DFT results

* TiO2(B) [C2/m], (001) surface, 12.5 Å film: Buckingham (force field) surface energy per unit area 1.0 J/m2; vs lab value: TiO2 (rutile, P42/mnm): mean surface energy = 2.2 J/m² (surface enthalpy)
* TiPdSi2(0 1 0) [No. 11], 5.3 Å thin film: PW91 (remark: doubtful: it includes the strain energy of another functional's geometry) surface energy per unit area 1.4 J/m2
* CdZn4Se5(1 0 0) [No. 119], 4.1 Å thin film: PBE surface energy per unit area 0.2 J/m2
* HfTiSi2(0 1 0) [No. 11], 5.5 Å thin film: LDA surface energy per unit area 2.2 J/m2
* K4HfCS6(0 1 0) [No. 44], 11.3 Å thin film: SevenNet-l3i5 (machine-learned potential) surface energy per unit area 0.2 J/m2
* hafnium mononitride(10-10) [No. 194], 8.2 Å thin film: PBE surface energy per unit area 2.0 J/m2
* WGeSi(1 1 0) [No. 107], 9.2 Å thin film: PBEsol surface energy per unit area 2.2 J/m2
* HfNb2CN2(0 0 1) [No. 71], 14.1 Å thin film: PBEsol surface energy per unit area 2.3 J/m2
* hafnium dioxide(1 0 0) [No. 137], 5.4 Å thin film: PBEsol (remark: doubtful: it includes the strain energy of another functional's geometry) surface energy per unit area 2.0 J/m2
* palladium monosilicide(0 0 1) [No. 198], 7.3 Å thin film: MACE-MPA-0 (machine-learned potential) surface energy per unit area 0.7 J/m2
* MnP-type tungsten monophosphide(0 0 1) [No. 62], 12.5 Å thin film: PBEsol surface energy per unit area 2.5 J/m2
* CdZnTe2(11-20) [No. 156], 9.0 Å thin film: PBE+D3(BJ) (remark: doubtful: it includes the strain energy of another functional's geometry) surface energy per unit area 0.3 J/m2